| Compound | System | Method | Remark | ⟨τph-def⁻¹⟩ at 2 THz [ns⁻¹] | ⟨τph-def⁻¹⟩ at 3 THz [ns⁻¹] | ⟨τph-def⁻¹⟩ at 4 THz [ns⁻¹] | ⟨τph-def⁻¹⟩ at 6 THz [ns⁻¹] | ⟨τph-def⁻¹⟩ at 8 THz [ns⁻¹] | ⟨τph-def⁻¹⟩ at 12 THz [ns⁻¹] |
|---|---|---|---|---|---|---|---|---|---|
| 4H-SiC | Ni interstitial, 4H, charge q = 0, n_def = 1 × 10²⁰ cm⁻³ | HSE06 (partly with r2SCAN force constants) + T-matrix and Boltzmann transport | the same calculation in r2SCAN missed its lab check; from a small supercell, whose images affect the defect strongly | 0.53 | 4.8 | 54 | 130 | 52 | 49 |